LAK on r2SCAN geometries gives an In atom (neighbours O at 2.09, 2.17, 2.19, 2.32, 2.34 and 2.38 Å; nearest metal Ga at 2.99 Å; 5.09 Å from the defect) at an O vacancy holding one H (charge 0; as H on metal; the missing O was bonded to 2 In and 1 Zn; nearest metals Zn at 1.7 Å, In at 2.3 Å, In at 2.4 Å, Ga at 3.2 Å and Ga at 3.7 Å) in a-InGaZnO₄ at a low density of 4.75 g/cm³ (remark: a learned potential made the glass; this form is never the stable one in HSE06) a Ns↑ − Ns↓ in the atom's PAW sphere of 0.005 electrons, a p component of the local spin magnetization in the PAW sphere of 0.004 electrons and a l = 2 spin population in the atom's PAW augmentation sphere of 0.001 electrons.